Computed values

Ru2Co [P-6m2], (11-20) surface, 7.9 Å film | HSEsol | magnetic moment: 1.19 μB per atom
InSbSe3 [P3m1, No. 156], atomically thin sheet, 2 monolayers | N12-SX (remark: doubtful) | CBM depth below vacuum: 4.11 eV
Ba3Au [Cmcm, No. 63], (110)-oriented surface, d_slab = 12.6 Å | DFT (r2SCAN) | density of states N(E) averaged over approximately EF ± 0.2 eV: 1.243 states/eV per atom
Sr2Ga3 [Fdd2, No. 43], (100)-oriented surface, d_slab = 10.4 Å | PET-OMat-S (machine-learned potential) | surface energy: 0.54 J/m2
RbBS3 [P21/c, No. 14], (001)-oriented surface, d_slab = 11.2 Å | HISS | VBM depth below vacuum: 5.85 eV
Ti5VIr6 [Immm, No. 71] | PET-OMat-S (machine-learned potential) (remark: without LO-TO splitting) | maximum zone-center phonon frequency (no LO-TO splitting): 317 cm^-1
La3YCu4S4Te4 [P1, No. 1] | hybrid DFT (HSE06) | density ρ: 6.265 g/cm^3 | mean nearest-neighbour distance: 2.530 angstrom | lattice parameter along the a axis: 6.474 angstrom | b lattice parameter: 7.476 angstrom | c-axis length: 7.684 angstrom | average distance d_avg from Y to the 4 nearest atoms: 2.823 angstrom
ordered Zr0.25Ti0.75Ge0.75Si1.25 [P2, No. 3], As atom occupying a Ge lattice site (next to 2 Ge, 3 Si, 3 Ti and 2 Zr), 1 in every 9 substituted | DFT (r2SCAN) | density of states N(E) averaged over approximately EF ± 0.4 eV: 0.331 states/eV per atom
RuCo2PtAl4 [R-3m, No. 166], neutral missing Co atom, vs. pure elements, 32 atoms/cell | DFT-PBEsol (remark: doubtful) | defect formation energy: 1.08 eV
In6P5As [C2] | r2SCAN-L | hole effective mass mh* harmonically averaged over directions: 0.137 m_e
SnPtS3Se [Cm], sheet, 1 layer | r2SCAN-L (remark: doubtful) | VBM depth below vacuum: 6.28 eV
Ag4Al3 [R3, No. 146] | DFT (LDA) | computed bandgap: 0.00 eV